Relaxed structures from a DFT study of the etch step *TiBr3 + *Br → TiBr4(g) (the Ti is an adatom, and takes Br from the terrace) on Ti(0001) with 3.4 Br per nm² on its terrace

They can include metastable forms and reference structures, such as a clean host or a free molecule. Learned potentials proposed many of the starting structures, and made any amorphous part.

A slab (Br7Ti65, net moment 11.5 μB), relaxed in r2SCAN+rVV10 with the first 32 atoms held:
72
Lattice="11.7103 0 0 -5.8552 10.1414 0 0 0 22.5" pbc="T T F"
Ti 0 1.69 6
Ti 2.928 1.69 6
Ti 5.855 1.69 6
Ti 8.783 1.69 6
Ti -1.464 4.226 6
Ti 1.464 4.226 6
Ti 4.391 4.226 6
Ti 7.319 4.226 6
Ti -2.928 6.761 6
Ti 0 6.761 6
Ti 2.928 6.761 6
Ti 5.855 6.761 6
Ti -4.391 9.296 6
Ti -1.464 9.296 6
Ti 1.464 9.296 6
Ti 4.391 9.296 6
Ti 1.464 0.845 8.313
Ti 4.391 0.845 8.313
Ti 7.319 0.845 8.313
Ti 10.246 0.845 8.313
Ti 0 3.381 8.313
Ti 2.928 3.381 8.313
Ti 5.855 3.381 8.313
Ti 8.783 3.381 8.313
Ti -1.464 5.916 8.313
Ti 1.464 5.916 8.313
Ti 4.391 5.916 8.313
Ti 7.319 5.916 8.313
Ti -2.928 8.451 8.313
Ti 0 8.451 8.313
Ti 2.928 8.451 8.313
Ti 5.855 8.451 8.313
Ti 1.437 4.069 10.626
Ti -0.134 6.811 10.56
Ti 3.081 6.818 10.596
Ti 5.87 1.623 10.721
Ti 8.707 1.718 10.698
Ti 4.237 4.294 10.734
Ti 7.397 4.273 10.739
Ti -2.912 6.77 10.728
Ti 4.383 9.292 10.716
Ti 0.011 1.683 10.785
Ti 2.99 1.74 10.823
Ti -1.417 4.203 10.821
Ti 5.823 6.655 10.84
Ti 1.511 9.213 10.755
Ti -1.462 9.354 10.771
Ti -4.38 9.265 10.896
Ti 1.463 5.931 12.423
Ti 10.143 0.855 12.818
Ti 5.785 3.421 12.768
Ti 0.038 8.312 12.92
Ti 7.338 0.715 13.005
Ti 4.456 0.89 12.978
Ti 8.808 3.295 13.043
Ti -1.335 5.908 13.019
Ti 7.399 5.978 12.969
Ti 2.928 8.292 12.964
Ti -2.769 8.353 13.005
Ti 5.747 8.385 13.04
Ti 1.504 0.908 13.073
Ti 0.061 3.444 13.066
Ti 2.853 3.515 13.1
Ti 4.279 5.916 13.289
Ti 1.546 6.27 14.728
Br 11.414 0.165 14.947
Br 6.976 2.509 14.914
Br -2.688 10.071 15.026
Br -1.45 4.231 15.11
Br 6.168 6.698 15.104
Br 1.45 8.912 15.131
Br 3.27 4.532 15.545

A slab (Br7Ti65, net moment 7.6 μB), relaxed in r2SCAN+rVV10 with the first 32 atoms held:
72
Lattice="11.7103 0 0 -5.8552 10.1414 0 0 0 22.5" pbc="T T F"
Ti 0 1.69 6
Ti 2.928 1.69 6
Ti 5.855 1.69 6
Ti 8.783 1.69 6
Ti -1.464 4.226 6
Ti 1.464 4.226 6
Ti 4.391 4.226 6
Ti 7.319 4.226 6
Ti -2.928 6.761 6
Ti 0 6.761 6
Ti 2.928 6.761 6
Ti 5.855 6.761 6
Ti -4.391 9.296 6
Ti -1.464 9.296 6
Ti 1.464 9.296 6
Ti 4.391 9.296 6
Ti 1.464 0.845 8.313
Ti 4.391 0.845 8.313
Ti 7.319 0.845 8.313
Ti 10.246 0.845 8.313
Ti 0 3.381 8.313
Ti 2.928 3.381 8.313
Ti 5.855 3.381 8.313
Ti 8.783 3.381 8.313
Ti -1.464 5.916 8.313
Ti 1.464 5.916 8.313
Ti 4.391 5.916 8.313
Ti 7.319 5.916 8.313
Ti -2.928 8.451 8.313
Ti 0 8.451 8.313
Ti 2.928 8.451 8.313
Ti 5.855 8.451 8.313
Ti 2.78 6.851 10.59
Ti 6.003 6.851 10.59
Ti -0.017 1.663 10.741
Ti 8.798 1.659 10.741
Ti 4.391 4.039 10.686
Ti -1.461 4.262 10.72
Ti -4.43 9.313 10.677
Ti 1.5 9.313 10.678
Ti 2.863 1.737 10.835
Ti 5.921 1.739 10.837
Ti 1.607 4.284 10.756
Ti 7.173 4.287 10.752
Ti -2.907 6.673 10.788
Ti -0.022 6.677 10.786
Ti 4.392 9.22 10.779
Ti -1.463 9.37 10.825
Ti 4.391 5.946 12.442
Ti 0.064 3.411 12.829
Ti 8.718 3.416 12.82
Ti 1.456 0.743 12.944
Ti 7.326 0.743 12.947
Ti -3.032 8.42 12.877
Ti 0.104 8.419 12.88
Ti 10.247 0.775 12.994
Ti -1.462 5.889 13.026
Ti 1.615 5.913 13.049
Ti 2.944 8.379 13.006
Ti 5.838 8.378 13.005
Ti 4.392 0.987 13.115
Ti 7.167 5.911 13.05
Ti 2.963 3.466 13.254
Ti 5.824 3.468 13.258
Ti 4.389 6.086 14.764
Br -1.472 2.651 14.879
Br -1.467 7.79 14.934
Br 2.646 1.48 15.106
Br 6.137 1.48 15.108
Br 4.392 8.648 15.303
Br 2.179 5.004 15.496
Br 6.6 5.006 15.5

A slab (Br7Ti65, net moment 9.9 μB), relaxed in r2SCAN+rVV10 with the first 32 atoms held:
72
Lattice="11.7103 0 0 -5.8552 10.1414 0 0 0 22.5" pbc="T T F"
Ti 0 1.69 6
Ti 2.928 1.69 6
Ti 5.855 1.69 6
Ti 8.783 1.69 6
Ti -1.464 4.226 6
Ti 1.464 4.226 6
Ti 4.391 4.226 6
Ti 7.319 4.226 6
Ti -2.928 6.761 6
Ti 0 6.761 6
Ti 2.928 6.761 6
Ti 5.855 6.761 6
Ti -4.391 9.296 6
Ti -1.464 9.296 6
Ti 1.464 9.296 6
Ti 4.391 9.296 6
Ti 1.464 0.845 8.313
Ti 4.391 0.845 8.313
Ti 7.319 0.845 8.313
Ti 10.246 0.845 8.313
Ti 0 3.381 8.313
Ti 2.928 3.381 8.313
Ti 5.855 3.381 8.313
Ti 8.783 3.381 8.313
Ti -1.464 5.916 8.313
Ti 1.464 5.916 8.313
Ti 4.391 5.916 8.313
Ti 7.319 5.916 8.313
Ti -2.928 8.451 8.313
Ti 0 8.451 8.313
Ti 2.928 8.451 8.313
Ti 5.855 8.451 8.313
Ti 1.465 4.073 10.577
Ti 3.087 6.827 10.648
Ti -0.145 6.868 10.583
Ti 5.841 1.702 10.69
Ti 8.791 1.744 10.709
Ti -2.928 6.74 10.683
Ti 0.011 1.634 10.774
Ti 2.934 1.697 10.818
Ti -1.389 4.248 10.778
Ti 7.382 4.245 10.763
Ti 4.269 4.274 10.765
Ti 5.828 6.663 10.817
Ti 1.479 9.173 10.763
Ti 4.305 9.324 10.757
Ti -1.388 9.359 10.785
Ti -4.404 9.278 10.87
Ti 1.42 5.894 12.415
Ti 5.822 3.437 12.848
Ti 7.332 0.813 12.859
Ti 4.469 0.918 12.947
Ti 10.171 0.868 12.898
Ti -2.791 8.369 12.924
Ti 0.091 3.411 12.962
Ti 8.883 3.409 13.025
Ti -1.383 5.947 12.973
Ti 7.391 6.008 12.955
Ti 5.706 8.385 13.019
Ti 1.486 0.877 13.103
Ti 2.846 3.508 13.087
Ti 0.066 8.314 13.07
Ti 2.856 8.322 13.07
Ti 4.296 5.883 13.272
Ti 1.187 5.897 14.731
Br 7.214 2.517 14.909
Br 11.435 0.092 14.996
Br -2.617 10.025 14.989
Br 6.128 6.697 15.094
Br -1.007 4.428 15.186
Br 1.486 8.399 15.395
Br 3.286 4.527 15.526

A slab (Br7Ti65, net moment 11.5 μB), relaxed in r2SCAN+rVV10 with the first 32 atoms held:
72
Lattice="11.7103 0 0 -5.8552 10.1414 0 0 0 22.5" pbc="T T F"
Ti 0 1.69 6
Ti 2.928 1.69 6
Ti 5.855 1.69 6
Ti 8.783 1.69 6
Ti -1.464 4.226 6
Ti 1.464 4.226 6
Ti 4.391 4.226 6
Ti 7.319 4.226 6
Ti -2.928 6.761 6
Ti 0 6.761 6
Ti 2.928 6.761 6
Ti 5.855 6.761 6
Ti -4.391 9.296 6
Ti -1.464 9.296 6
Ti 1.464 9.296 6
Ti 4.391 9.296 6
Ti 1.464 0.845 8.313
Ti 4.391 0.845 8.313
Ti 7.319 0.845 8.313
Ti 10.246 0.845 8.313
Ti 0 3.381 8.313
Ti 2.928 3.381 8.313
Ti 5.855 3.381 8.313
Ti 8.783 3.381 8.313
Ti -1.464 5.916 8.313
Ti 1.464 5.916 8.313
Ti 4.391 5.916 8.313
Ti 7.319 5.916 8.313
Ti -2.928 8.451 8.313
Ti 0 8.451 8.313
Ti 2.928 8.451 8.313
Ti 5.855 8.451 8.313
Ti 1.436 4.068 10.626
Ti -0.135 6.812 10.561
Ti 3.081 6.817 10.596
Ti 5.871 1.624 10.721
Ti 8.708 1.716 10.696
Ti 4.236 4.294 10.733
Ti 7.397 4.273 10.741
Ti -2.911 6.77 10.728
Ti 4.385 9.289 10.716
Ti 0.01 1.682 10.785
Ti 2.99 1.739 10.822
Ti -1.418 4.202 10.821
Ti 5.822 6.653 10.839
Ti 1.512 9.212 10.756
Ti -1.462 9.355 10.774
Ti -4.379 9.263 10.896
Ti 1.461 5.93 12.422
Ti 10.142 0.851 12.817
Ti 5.785 3.423 12.767
Ti 0.038 8.311 12.921
Ti 7.338 0.712 13.005
Ti 4.457 0.892 12.981
Ti 8.806 3.288 13.042
Ti -1.333 5.905 13.02
Ti 7.4 5.98 12.97
Ti -2.767 8.35 13.005
Ti 2.929 8.29 12.964
Ti 5.748 8.382 13.042
Ti 1.506 0.904 13.072
Ti 0.059 3.44 13.066
Ti 2.853 3.513 13.098
Ti 4.276 5.915 13.289
Ti 1.545 6.27 14.726
Br 11.416 0.163 14.946
Br 6.969 2.505 14.914
Br -2.686 10.066 15.026
Br -1.456 4.227 15.109
Br 6.167 6.693 15.106
Br 1.453 8.911 15.132
Br 3.265 4.53 15.545

A slab (Br3Ti64, net moment 4.2 μB), relaxed in r2SCAN+rVV10 with the first 32 atoms held:
67
Lattice="11.7103 0 0 -5.8552 10.1414 0 0 0 22.5" pbc="T T F"
Ti 0 1.69 6
Ti 2.928 1.69 6
Ti 5.855 1.69 6
Ti 8.783 1.69 6
Ti -1.464 4.226 6
Ti 1.464 4.226 6
Ti 4.391 4.226 6
Ti 7.319 4.226 6
Ti -2.928 6.761 6
Ti 0 6.761 6
Ti 2.928 6.761 6
Ti 5.855 6.761 6
Ti -4.391 9.296 6
Ti -1.464 9.296 6
Ti 1.464 9.296 6
Ti 4.391 9.296 6
Ti 1.464 0.845 8.313
Ti 4.391 0.845 8.313
Ti 7.319 0.845 8.313
Ti 10.246 0.845 8.313
Ti 0 3.381 8.313
Ti 2.928 3.381 8.313
Ti 5.855 3.381 8.313
Ti 8.783 3.381 8.313
Ti -1.464 5.916 8.313
Ti 1.464 5.916 8.313
Ti 4.391 5.916 8.313
Ti 7.319 5.916 8.313
Ti -2.928 8.451 8.313
Ti 0 8.451 8.313
Ti 2.928 8.451 8.313
Ti 5.855 8.451 8.313
Ti -1.49 4.21 10.741
Ti 4.422 4.206 10.738
Ti 1.467 4.262 10.729
Ti -2.926 6.766 10.719
Ti 5.853 6.767 10.719
Ti 1.462 9.312 10.712
Ti 0.053 1.645 10.793
Ti 2.873 1.647 10.793
Ti 5.842 1.722 10.75
Ti 8.8 1.719 10.752
Ti 7.319 4.202 10.79
Ti 2.91 6.749 10.768
Ti 0.018 6.75 10.767
Ti -4.39 9.312 10.844
Ti -1.441 9.284 10.778
Ti 4.369 9.286 10.778
Ti 7.319 0.819 12.929
Ti 0.007 3.397 12.894
Ti 2.925 3.396 12.895
Ti -1.471 5.916 12.92
Ti 4.4 5.91 12.918
Ti 7.319 5.95 12.902
Ti 0.055 8.436 12.938
Ti 2.873 8.437 12.937
Ti 4.426 0.88 12.952
Ti 10.213 0.878 12.957
Ti 5.822 3.412 13.018
Ti 8.816 3.414 13.018
Ti 1.464 5.893 12.991
Ti -2.888 8.382 12.984
Ti 5.815 8.382 12.984
Ti 1.465 0.847 13.177
Br 7.319 2.476 15.004
Br -2.621 10.035 15.035
Br 5.555 10.034 15.038

A slab (Br7Ti65, net moment 10 μB), relaxed in r2SCAN+rVV10 with the first 32 atoms held:
72
Lattice="11.7103 0 0 -5.8552 10.1414 0 0 0 22.5" pbc="T T F"
Ti 0 1.69 6
Ti 2.928 1.69 6
Ti 5.855 1.69 6
Ti 8.783 1.69 6
Ti -1.464 4.226 6
Ti 1.464 4.226 6
Ti 4.391 4.226 6
Ti 7.319 4.226 6
Ti -2.928 6.761 6
Ti 0 6.761 6
Ti 2.928 6.761 6
Ti 5.855 6.761 6
Ti -4.391 9.296 6
Ti -1.464 9.296 6
Ti 1.464 9.296 6
Ti 4.391 9.296 6
Ti 1.464 0.845 8.313
Ti 4.391 0.845 8.313
Ti 7.319 0.845 8.313
Ti 10.246 0.845 8.313
Ti 0 3.381 8.313
Ti 2.928 3.381 8.313
Ti 5.855 3.381 8.313
Ti 8.783 3.381 8.313
Ti -1.464 5.916 8.313
Ti 1.464 5.916 8.313
Ti 4.391 5.916 8.313
Ti 7.319 5.916 8.313
Ti -2.928 8.451 8.313
Ti 0 8.451 8.313
Ti 2.928 8.451 8.313
Ti 5.855 8.451 8.313
Ti 5.864 1.544 10.564
Ti 4.255 4.261 10.588
Ti 0.055 1.658 10.72
Ti 7.474 4.326 10.682
Ti 5.867 6.671 10.688
Ti -3.017 6.804 10.709
Ti -1.475 9.271 10.688
Ti 4.388 9.253 10.728
Ti 2.94 1.737 10.791
Ti 8.678 1.8 10.815
Ti -1.499 4.117 10.802
Ti 1.445 4.276 10.832
Ti 0.049 6.75 10.82
Ti -4.368 9.356 10.77
Ti 1.536 9.377 10.783
Ti 2.871 6.77 10.865
Ti 5.834 3.355 12.442
Ti 4.492 0.881 12.917
Ti 10.217 0.892 12.873
Ti -0.018 3.29 12.914
Ti -1.562 5.922 12.855
Ti 4.509 5.864 12.92
Ti -2.864 8.435 12.878
Ti 5.896 8.363 12.884
Ti -0.005 8.545 12.915
Ti 2.97 8.52 12.986
Ti 1.526 0.895 13.081
Ti 7.224 0.997 13.057
Ti 3.003 3.373 13.063
Ti 7.268 5.897 13.08
Ti 1.473 5.895 13.246
Ti 8.612 3.411 13.357
Ti 5.654 3.288 14.791
Br 5.697 10.038 14.926
Br -0.427 4.834 14.974
Br 1.42 7.976 15.033
Br 3.363 1.596 15.162
Br 3.477 5.027 15.182
Br 7.852 1.73 15.455
Br 7.542 5.072 15.512

A slab (Br7Ti65, net moment 10.1 μB), relaxed in r2SCAN+rVV10 with the first 32 atoms held:
72
Lattice="11.7103 0 0 -5.8552 10.1414 0 0 0 22.5" pbc="T T F"
Ti 0 1.69 6
Ti 2.928 1.69 6
Ti 5.855 1.69 6
Ti 8.783 1.69 6
Ti -1.464 4.226 6
Ti 1.464 4.226 6
Ti 4.391 4.226 6
Ti 7.319 4.226 6
Ti -2.928 6.761 6
Ti 0 6.761 6
Ti 2.928 6.761 6
Ti 5.855 6.761 6
Ti -4.391 9.296 6
Ti -1.464 9.296 6
Ti 1.464 9.296 6
Ti 4.391 9.296 6
Ti 1.464 0.845 8.313
Ti 4.391 0.845 8.313
Ti 7.319 0.845 8.313
Ti 10.246 0.845 8.313
Ti 0 3.381 8.313
Ti 2.928 3.381 8.313
Ti 5.855 3.381 8.313
Ti 8.783 3.381 8.313
Ti -1.464 5.916 8.313
Ti 1.464 5.916 8.313
Ti 4.391 5.916 8.313
Ti 7.319 5.916 8.313
Ti -2.928 8.451 8.313
Ti 0 8.451 8.313
Ti 2.928 8.451 8.313
Ti 5.855 8.451 8.313
Ti 5.861 1.537 10.574
Ti 4.249 4.291 10.574
Ti 1.476 4.285 10.731
Ti 7.47 4.285 10.683
Ti 5.908 6.66 10.701
Ti -4.368 9.347 10.738
Ti -1.509 9.277 10.747
Ti 4.394 9.272 10.738
Ti 1.514 9.368 10.73
Ti 0.055 1.677 10.763
Ti 2.957 1.779 10.778
Ti -1.521 4.119 10.819
Ti 0.021 6.719 10.796
Ti -2.984 6.783 10.77
Ti 8.683 1.753 10.881
Ti 2.911 6.834 10.857
Ti 5.793 3.362 12.445
Ti 4.448 0.898 12.929
Ti 0.075 3.425 12.883
Ti 4.507 5.869 12.91
Ti -2.971 8.425 12.921
Ti 5.899 8.357 12.891
Ti 0.063 8.495 12.909
Ti 1.577 0.828 13.032
Ti 10.264 0.858 12.986
Ti -1.499 5.886 12.95
Ti 2.896 8.614 12.984
Ti 7.135 0.944 13.108
Ti 2.957 3.429 13.054
Ti 7.257 5.827 13.106
Ti 1.482 5.895 13.109
Ti 8.623 3.359 13.4
Ti 5.542 3.393 14.798
Br -1.069 2.621 15.029
Br -0.152 6.875 15.022
Br 4.476 9.139 14.998
Br 3.338 5.173 15.142
Br 3.261 1.672 15.151
Br 7.682 4.959 15.505
Br 7.254 1.536 15.606

A slab (Br7Ti65, net moment 12.1 μB), relaxed in r2SCAN+rVV10 with the first 32 atoms held:
72
Lattice="11.7103 0 0 -5.8552 10.1414 0 0 0 22.5" pbc="T T F"
Ti 0 1.69 6
Ti 2.928 1.69 6
Ti 5.855 1.69 6
Ti 8.783 1.69 6
Ti -1.464 4.226 6
Ti 1.464 4.226 6
Ti 4.391 4.226 6
Ti 7.319 4.226 6
Ti -2.928 6.761 6
Ti 0 6.761 6
Ti 2.928 6.761 6
Ti 5.855 6.761 6
Ti -4.391 9.296 6
Ti -1.464 9.296 6
Ti 1.464 9.296 6
Ti 4.391 9.296 6
Ti 1.464 0.845 8.313
Ti 4.391 0.845 8.313
Ti 7.319 0.845 8.313
Ti 10.246 0.845 8.313
Ti 0 3.381 8.313
Ti 2.928 3.381 8.313
Ti 5.855 3.381 8.313
Ti 8.783 3.381 8.313
Ti -1.464 5.916 8.313
Ti 1.464 5.916 8.313
Ti 4.391 5.916 8.313
Ti 7.319 5.916 8.313
Ti -2.928 8.451 8.313
Ti 0 8.451 8.313
Ti 2.928 8.451 8.313
Ti 5.855 8.451 8.313
Ti 5.871 1.577 10.607
Ti 4.268 4.278 10.59
Ti 7.339 4.295 10.613
Ti -1.485 4.18 10.746
Ti 1.537 4.302 10.71
Ti 5.911 6.721 10.706
Ti -1.484 9.237 10.716
Ti -4.345 9.342 10.744
Ti 0.02 1.645 10.774
Ti 8.706 1.679 10.821
Ti 2.927 1.771 10.796
Ti -2.982 6.667 10.819
Ti 2.888 6.849 10.837
Ti 4.437 9.321 10.762
Ti 1.454 9.384 10.762
Ti -0.022 6.698 10.851
Ti 5.769 3.355 12.515
Ti 0.131 3.438 12.801
Ti 4.459 0.815 12.908
Ti 8.604 3.464 12.912
Ti 4.483 5.896 12.895
Ti -2.929 8.328 12.863
Ti 5.924 8.356 12.905
Ti 2.919 8.639 12.902
Ti 10.207 0.94 13.033
Ti 0.069 8.485 12.963
Ti 1.536 0.844 13.07
Ti 2.963 3.379 13.067
Ti -1.494 5.815 13.088
Ti 1.489 5.889 13.116
Ti 7.179 0.985 13.256
Ti 7.201 5.739 13.293
Ti 5.471 3.35 14.839
Br -1.408 3.264 14.867
Br 5.789 9.976 14.972
Br 3.274 1.619 15.134
Br 3.273 5.144 15.117
Br -0.082 6.888 15.072
Br 6.999 1.417 15.759
Br 7.039 5.246 15.775
